ScPtAl5 (P4/mmm) / r2SCAN / states at the Fermi level per eV per atom of its element (Sc 3d): 0.53 / states at the Fermi level per eV per atom of its element (Pt 5d): 0.14 / states at the Fermi level per eV per atom of its element (Al 3p): 0.20
MgPdGa (P-6m2) / r2SCAN / states at the Fermi level per eV per atom of its element (Pd 4d): 0.16 / states at the Fermi level per eV per atom of its element (Ga 4s): 0.060 / states at the Fermi level per eV per atom of its element (Ga 4p): 0.42
intermetallic Y3Ir2Cu (No. 62) / r2SCAN / states at the Fermi level per eV per atom of its element (Y 4d): 0.48 / states at the Fermi level per eV per atom of its element (Ir 5d): 0.25 / states at the Fermi level per eV per atom of its element (Cu 3d): 0.063
intermetallic Ca2Pd3Ga4Sn (No. 115) / r2SCAN / states at the Fermi level per eV per atom of its element (Ca 3d): 0.37 / states at the Fermi level per eV per atom of its element (Pd 4d): 0.24 / states at the Fermi level per eV per atom of its element (Ga 4s): 0.060 / states at the Fermi level per eV per atom of its element (Ga 4p): 0.50 / states at the Fermi level per eV per atom of its element (Sn 5s): 0.031 / states at the Fermi level per eV per atom of its element (Sn 5p): 0.25
intermetallic WFe3Pd12 (No. 123) / r2SCAN / states at the Fermi level per eV per atom of its element (W 5d): 1.05 / states at the Fermi level per eV per atom of its element (Fe 3d): 0.42 / states at the Fermi level per eV per atom of its element (Pd 4d): 0.25
Ba11In6O3 (barium indium oxide) (No. 140) / r2SCAN / states at the Fermi level per eV per atom of its element (Ba 5d): 0.49 / states at the Fermi level per eV per atom of its element (In 5s): 0.023 / states at the Fermi level per eV per atom of its element (In 5p): 1.10 / states at the Fermi level per eV per atom of its element (O 2p): 0.011
intermetallic Cu5Au (No. 8) / r2SCAN / states at the Fermi level per eV per atom of its element (Cu 3d): 0.097 / states at the Fermi level per eV per atom of its element (Au 5d): 0.093
Sr2Zn3Ga4Ge (strontium zinc gallium germanide) (No. 115) / r2SCAN / states at the Fermi level per eV per atom of its element (Sr 4d): 0.32 / states at the Fermi level per eV per atom of its element (Zn 3d): 0.013 / states at the Fermi level per eV per atom of its element (Ga 4s): 0.046 / states at the Fermi level per eV per atom of its element (Ga 4p): 0.40 / states at the Fermi level per eV per atom of its element (Ge 4s): 0.068 / states at the Fermi level per eV per atom of its element (Ge 4p): 0.24
Co3NiP2 (cobalt nickel phosphide) (No. 26) / r2SCAN / states at the Fermi level per eV per atom of its element (Co 3d): 0.47 / states at the Fermi level per eV per atom of its element (Ni 3d): 0.36 / states at the Fermi level per eV per atom of its element (P 3p): 0.089
Ba2Pd3Ga5 (Ibam) / r2SCAN / states at the Fermi level per eV per atom of its element (Ba 5d): 0.45 / states at the Fermi level per eV per atom of its element (Pd 4d): 0.22 / states at the Fermi level per eV per atom of its element (Ga 4s): 0.047 / states at the Fermi level per eV per atom of its element (Ga 4p): 0.43
Y6BiSb2Te3 (No. 12) / r²SCAN+rVV10 / states at the Fermi level per eV per atom of its element (Te 5p): 0.076
Gd2ReC2 (gadolinium rhenium carbide) (No. 62) / r2SCAN / states at the Fermi level per eV per atom of its element (Gd 5d): 0.19 / states at the Fermi level per eV per atom of its element (Gd 4f): 0.018 / states at the Fermi level per eV per atom of its element (Re 5d): 0.27 / states at the Fermi level per eV per atom of its element (C 2p): 0.077
intermetallic Sc5ZrAu4 (No. 123) / r2SCAN / states at the Fermi level per eV per atom of its element (Sc 3d): 0.77 / states at the Fermi level per eV per atom of its element (Zr 4d): 1.26 / states at the Fermi level per eV per atom of its element (Au 5d): 0.084
intermetallic Rh2FeGa (No. 225) / r2SCAN / states at the Fermi level per eV per atom of its element (Rh 4d): 1.04 / states at the Fermi level per eV per atom of its element (Fe 3d): 1.51 / states at the Fermi level per eV per atom of its element (Ga 4s): 0.015 / states at the Fermi level per eV per atom of its element (Ga 4p): 0.19
NaEu4S5 (sodium europium sulfide) (No. 87) / r²SCAN+rVV10 / states at the Fermi level per eV per atom of its element (Eu 5d): 0.066 / states at the Fermi level per eV per atom of its element (Eu 4f): 2.60 / states at the Fermi level per eV per atom of its element (S 3p): 0.092
Ce2BiN (cerium bismuth nitride) (No. 129) / r²SCAN+rVV10 / states at the Fermi level per eV per atom of its element (Ce 5d): 0.10 / states at the Fermi level per eV per atom of its element (Ce 4f): 1.08 / states at the Fermi level per eV per atom of its element (Bi 6s): 0.001 / states at the Fermi level per eV per atom of its element (Bi 6p): 0.027 / states at the Fermi level per eV per atom of its element (N 2p): 0.011
intermetallic Ba12PdPt5 (No. 12) / r²SCAN+rVV10 / states at the Fermi level per eV per atom of its element (Ba 5d): 0.47 / states at the Fermi level per eV per atom of its element (Pd 4d): 0.028 / states at the Fermi level per eV per atom of its element (Pt 5d): 0.030
Ti4GaC2Bi (No. 187) / r2SCAN / states at the Fermi level per eV per atom of its element (Ti 3d): 0.61 / states at the Fermi level per eV per atom of its element (Ga 4s): 0.020 / states at the Fermi level per eV per atom of its element (Ga 4p): 0.15 / states at the Fermi level per eV per atom of its element (C 2p): 0.037 / states at the Fermi level per eV per atom of its element (Bi 6s): 0.028 / states at the Fermi level per eV per atom of its element (Bi 6p): 0.31
intermetallic BaPdAuIn2 (No. 129) / r2SCAN / states at the Fermi level per eV per atom of its element (Ba 5d): 0.47 / states at the Fermi level per eV per atom of its element (Pd 4d): 0.18 / states at the Fermi level per eV per atom of its element (Au 5d): 0.075 / states at the Fermi level per eV per atom of its element (In 5s): 0.063 / states at the Fermi level per eV per atom of its element (In 5p): 0.57
Ag8AlSn2 (P-1) / r2SCAN / states at the Fermi level per eV per atom of its element (Ag 4d): 0.045 / states at the Fermi level per eV per atom of its element (Al 3p): 0.42 / states at the Fermi level per eV per atom of its element (Sn 5s): 0.091 / states at the Fermi level per eV per atom of its element (Sn 5p): 0.45
intermetallic La3YNi8 (No. 160) / r2SCAN / states at the Fermi level per eV per atom of its element (La 5d): 0.35 / states at the Fermi level per eV per atom of its element (La 4f): 0.051 / states at the Fermi level per eV per atom of its element (Y 4d): 0.37 / states at the Fermi level per eV per atom of its element (Ni 3d): 0.34
Y5Fe2B6 (yttrium iron boride) (No. 166) / r2SCAN / states at the Fermi level per eV per atom of its element (Y 4d): 0.42 / states at the Fermi level per eV per atom of its element (Fe 3d): 0.89 / states at the Fermi level per eV per atom of its element (B 2p): 0.071
intermetallic CrIr5 (No. 65) / r2SCAN / states at the Fermi level per eV per atom of its element (Cr 3d): 0.72 / states at the Fermi level per eV per atom of its element (Ir 5d): 0.70
ordered Zr0.75Ti0.25Zn2 (No. 160) / r2SCAN / states at the Fermi level per eV per atom of its element (Zr 4d): 0.80 / states at the Fermi level per eV per atom of its element (Ti 3d): 0.88 / states at the Fermi level per eV per atom of its element (Zn 3d): 0.013